First-principles data

Compound; Symmetry; Functional; Result
Cu4RhTa; #216; r²SCAN; formation enthalpy -0.2 eV/atom
Ni7Sc3Zn2; #166; r²SCAN; worst-axis ρ_0λ 23.1 ×10⁻¹⁶ Ω m²
AgPuF5; C2/c; r²SCAN; calculated band gap 1.1 eV
AsNb2Ru2Sb; #6; r²SCAN; "mean atoms-in-molecules (AIM) basin volume for Nb 15.0 Å³; mean atoms-in-molecules (AIM) basin volume for Ru 19.1 Å³; mean atoms-in-molecules (AIM) basin volume for Sb 22.5 Å³; mean atoms-in-molecules (AIM) basin volume for As 20.1 Å³"
Br4FeK2; #2; r2SCAN+U+rVV10 shifted to the HSE06 gap; "principal refractive index at 589 nm (17° from b) 1.73; n(589 nm) nearly ⊥ bc 1.75; principal refractive index at 589 nm (axis inclined 18° to c) 1.76"
CsRbSnSe2S; C2/m; r2SCAN+rVV10; "electron density-of-states effective mass 0.47 mₑ; N_C (300 K) 8.1e+18 cm⁻³; energy offset of the second conduction band from the first 0.25 eV; hole mass 2.0 mₑ; m_h* (DOS) 3.6 mₑ; N_V (300 K) 1.7e+20 cm⁻³"
Ti3O4; Fmm2; r2SCAN+U; formation enthalpy -2.9 eV/atom
MoPdZr2; #123; r²SCAN; "main component V_zz of the EFG tensor at Zr 3.61 ×10²¹ V/m²; EFG asymmetry parameter η at the Zr site 0.07; Zr NQCC (absolute value) 15.4 MHz; Zr NQR frequency ν_NQR (highest line) 4.60 MHz; main component V_zz of the EFG tensor at Mo -8.26 ×10²¹ V/m²; EFG asymmetry parameter η at the Mo site 0.00"
C20H18N2O6; #2; r2SCAN+rVV10; calculated band gap 0.3 eV
INa2O6Y; #14; r²SCAN; calculated minimum vertical band gap in the presence of SOC 3.50 eV
Ba6In5; Immm; r²SCAN; magnetic moment 0.1 μ_B/atom
AlH6KMg; #149; r²SCAN; V/N 13 A^3/atom